## bare Co(0001) surface, Se atom (bonded to 3 Co of the surface) of reacted H2Se (split into Se (on Co) and 2 × H (on Co)), coverage 1.19 per nm²
r²SCAN ΔSCF on r²SCAN+rVV10 geometries results
remark: not checked against measurements; other products may be lower
XPS chemical shift of Se 3d5/2 vs. Se bonded to 2 H in H2Se(g) (adsorbate-free surface work function added): -4.03 eV
selenium 3d5/2 chemical shift (initial-state part, relative to selenium bonded to 2 H in H2Se vapour, after adding the work function of the surface without adsorbates): 0.38 eV
final-state (FS) term of the Se 3d5/2 CLS (ref. Se bound to 2 H in H2Se gas, adsorbate-free surface WF added): -4.41 eV